Sc-Rh-Ga compound ScRhGa3 in Pm-3m, (111) facet | r2SCAN | work function φ: 3.58 eV
Nb5GaB2 in I4/mcm, (112) surface | r2SCAN | work function φ: 3.31 eV
SrCu4As2 (strontium copper arsenide) in R-3m, (0001) facet | r2SCAN+rVV10 | work function φ: 2.49 eV
Pd5Se2 in C2/c, (20-1) surface | r2SCAN | work function φ: 5.07 eV